Calculated properties

Within rev-vdW-DF2, a two-dimensional crystal of HfSnS$_{4}$ is found to have an electron affinity of 6.55 eV. A sheet of Ge2SeTe was studied in r2SCAN+rVV10, where its electron affinity equals 3.61 eV. Within PBE, a two-dimensional crystal of ordered W$_{0.5}$Mo$_{0.5}$Se$_{2}$ (lattice parameters set to WMoS$_{4}$ values) is found to have an electron affinity of 3.70 eV. A two-dimensional crystal of ordered Sb$_{2}$S$_{0.5}$Se$_{2.5}$ was studied in HSE06@PBE, where its electron affinity equals 4.59 eV.